With DFT-r2SCAN, we obtain for 1.4×10²¹ cm⁻³ C-doped GaAlAs2 (P-4m2 host, Al-site dopant fraction 12.5%) (chemically ordered alloy, periodic neutral impurities, r2SCAN lattice of the undoped host, spin-orbit coupling neglected) (remark: not checked against measurements; one dopant per cell can't show mixed charge states) a number of free carriers each dopant contributes to the host bands of 0.00.